Computed values

Compound  Symmetry  System  Theory  Remark  Result
CaLa2Ta2N6  I4/mmm  holes  r2SCAN + SOC  The undoped crystal's own electrons and holes change the coefficient by 10 μV/K or more up to 10¹⁸ per cm³ at 300 K, up to 10¹⁹ at 600 K and up to 10²⁰ at 900 K, and the second set's often at heavier doping and lower temperature too. Those values, of which some even have their sign reversed, hang on the gap, and on giving electrons and holes the same relaxation time. r2SCAN usually makes a gap too narrow. HSE06 gives these bands a gap of 0.78 eV  highest power factor over relaxation time (300 K) 6.0 ×10¹⁰ W/(m K² s); highest power factor over relaxation time (600 K) 13 ×10¹⁰ W/(m K² s); highest power factor over relaxation time (900 K) 24 ×10¹⁰ W/(m K² s)
Cd2MgTe4Zn  I-4, no. 82  -  r2SCAN+rVV10  -  vibrational free energy (50 K) 21 meV/atom; vibrational free energy (100 K) 14 meV/atom; vibrational free energy (200 K) -14 meV/atom; vibrational free energy (298 K) -54 meV/atom; vibrational free energy (600 K) -220 meV/atom; vibrational free energy (1000 K) -499 meV/atom
Ag2F8InLa  P2/m, no. 10  -  r2SCAN  -  strongest infrared line 270 cm-1; strongest infrared line's intensity 575 km/mol; total infrared intensity 2812 km/mol; highest polar longitudinal frequency 434 cm-1
Co2F6Zn  P-31m, no. 162  at 300 kelvin  r2SCAN+U  -  cubic forces at classical thermal displacements percent of harmonic 22; four phonon percent of heat carrying phonons scattering 7; tunnelling percent of conductivity 7